reaction MoCp(CO)2(NO)* → MoCp(CO)(NO)* + CO* on Mo(111)
functional: RPBE//rev-vdW-DF2
remark: it probably has a faster way to split
activation energy from the adsorbed reactant: 0.08 eV
transition-state energy referenced to the vapour-phase reactant: -2.57 eV

rearranged bare (010)-oriented beta-Ga2O3 surface that has adsorbed 0.7 × 10¹⁴ HCl molecules/cm², in-plane supercell area: 1.37 nm2
functional: rev-vdW-DF2//r2SCAN+rVV10
remark: a rebuilt layer, which a real surface needn't reach
E_vac(modified) − E_vac(unmodified), each relative to the potential deep in the slab: -0.20 eV

Si(111):Cl with one Cl per top Si, etch step Cl2(g) → Cl (held as an anion, near the surface but with no covalent bond to it) + Cl (on its neighbour Si and the site's own Si), with the surface's Si-Si (the named bond) parted (the first reaction of Cl2 near the Si-Si back bond of (*Si)2SiCl2; once the site has reacted with 1 Cl2), in-plane supercell area: 1.15 nm2
functional: r2SCAN+rVV10
remark: this method missed its lab check on barriers; an adsorbed atom starts beneath the surface; another bond may react more easily; includes the strain of a crowded layer
intrinsic barrier from the adsorbed state: 1.25 eV
E_TS − E_separated reactants: 1.05 eV
E_a,rev: 1.35 eV
highest overall barrier between any state and a later state on the energy profile: 1.25 eV

Σ11 (332) symmetrical tilt grain boundary with a [1-10] tilt axis in body-centered cubic iron
functional: DFT-r2SCAN
remark: r2SCAN probably overstates its magnetism
radius of the largest sphere that contains no nucleus: 1.83 angstrom

clean (111) surface of copper, dicarbonyl(methylcyclopentadienyl)(nitrosyl)molybdenum adsorbed, A = 0.88 nm², P = 10 Pa
functional: transition-state theory on rev-vdW-DF2//r2SCAN+rVV10
remark: this method missed its lab check on desorption
log10(θ) at adsorption-desorption equilibrium for the intact molecule, 250 °C, reactions ignored: -7.6

gaseous TaO(OMe)3⁻, doublet, anion of: trimethoxooxotantalum
functional: ωB97X-D3(BJ)
remark: the ion is at best metastable
zero point energy (ZPE): 3.434 eV

missing oxygen atom in amorphous In-Ga oxide with an In-to-Ga atomic ratio of 3:1, 180-atom cell, configuration 2, Fermi energy at the conduction band edge, ½O2 reference
functional: DFT-HSE06
remark: a learned potential made the glass; not checked against measurements
formation energy E^f[X^q] of the lowest-energy site, q = +2: 1.25 eV
formation energy E^f[X^q] of the lowest-energy site, q = 0: 2.46 eV

Co substituting for Si at the coincidence interface of B20 CoSi(001) with Ti(0001), substituting on the most compressed Si site, one antisite atom per 1.15 nm², matched at 6:15 surface cells, rotated by 0°, Ti strained by 3.4% and -0.5%
functional: DFT-r2SCAN
remark: not checked against measurements; an idealized interface, with no sites tried inside the Ti; the partner has distorted; a lower structure may exist; the host has moments that may be an artifact; the interface was relaxed in a higher electronic state
segregation energy from substitutional solution in the CoSi bulk (negative when the solute is bound): -0.21 eV

ZrSi2 (Cmcm), Si vacancy, the 4c Si site whose nearest neighbor is Si at 2.39 Å
functional: PBEsol + defect scattering theory
remark: not checked against measurements; may not be converged with the cell's size
Tr(Δρ_0)/(3c) (c → 0): 31.6 μΩ cm per at.%

first transition state in the aqueous cleavage of the Si-O bond of SiH-O at a corner of the cage Si4O6, whose other corners bear H (a cluster model of hydrogen silsesquioxane) by HF, 3 further explicit waters, etchant at 1 mol/L, associative path; at this point: Si-F forms and H transfer
functional: ωB97M-V/SMD//B3LYP-D4
Wiberg index of the scissile Si–O bond to the leaving group: 0.68
intrinsic atomic orbital (IAO) charge on the Si center: 1.62 e
q_IAO(leaving O): -1.00 e
WBI(Si–F, forming): 0.16

scission of surface-bound CH3C(C)CH into surface-bound CH3CC and CH on Ni(111)
functional: RPBE//rev-vdW-DF2
activation energy from the adsorbed reactant: 1.04 eV

YNiGe2 (Cmcm), r2SCAN structure, axes a < c < b
functional: r2SCAN + SOC + Boltzmann transport with a constant mean free path
remark: not checked against measurements
transverse orbital magnetoresistance ratio averaged over three axes for field times mean free path of 100 T nm: 2.1 %
transverse orbital magnetoresistance ratio averaged over three axes for field times mean free path of 1000 T nm: 50 %
longitudinal orbital MR ratio [ρ(B) − ρ(0)]/ρ(0) at Bℓ = 100 T nm, three-axis mean: 0.88 %
longitudinal orbital MR ratio [ρ(B) − ρ(0)]/ρ(0) at Bℓ = 1000 T nm, three-axis mean: 16 %

zb-GaN:Ca,Si with Ca on 4.17% and Si on 4.17% of cation sites, fully relaxed, single Ga44Ca2Si2N48 SQS
functional: DFT-r2SCAN
remark: not checked against measurements
energy relative to the wurtzite phase: 28.8 meV per formula unit

amorphous HfO2 with 6.7 OH/nm², reaction Ru(tmm)(CO)3 → Ru(tmm)(CO)2* + CO (Ru(tmm)(CO)3 = tricarbonyl(trimethylenemethane)ruthenium), A = 1.19 nm², P = 10 Pa
functional: transition-state theory on ωB97M-V//r2SCAN+rVV10
remark: not checked against measurements; one patch of a glass that a learned potential made; with estimated vibrations
Arrhenius activation energy for product desorption into the gas phase at 250 °C: 0.33 eV
log10[k_des(product) (s⁻¹)] at 250 °C: 10.7

Cl at the (10-12)[1-210] symmetric tilt grain boundary in hcp Ru, substituting for Ru, 2.92 solute atoms per nm²
functional: DFT-r2SCAN
shortest chlorine-ruthenium distance: 2.25 angstrom
Cl solute Bader net charge: -0.53 e
grain boundary expansion relative to the clean boundary, measured along the boundary normal: -0.02 angstrom

methylated amorphous SiO2 with 2.8 Si-CH3/nm² and 1.4 OH/nm² (model of SiOCH), reaction O-H* + Ru(PhEt)(Et-chd) → O-Ru(PhEt)(Et-chd·H)* (Ru(PhEt)(Et-chd) = (1-ethyl-1,4-cyclohexadiene)(ethylbenzene)ruthenium) at a full inhibitor layer of bis(dimethylamino)dimethylsilane (bound by SiMe2(NMe2)2 + H* → SiC4H12N* + C2H7N; 0.7 per nm²), A = 1.45 nm², P = 10 Pa
functional: transition-state theory on ωB97M-V//r2SCAN+rVV10
remark: not checked against measurements; one patch of a glass that a learned potential made; the product can fall back, so it assumes a further step that takes 1 s; the slab may have a lower form; with estimated vibrations
log10(net TOF / s⁻¹) at 150 °C, without competing reactions: -15.6
log10(net TOF / s⁻¹) at 250 °C, without competing reactions: -15.4
log10(net TOF / s⁻¹) at 350 °C, without competing reactions: -15.5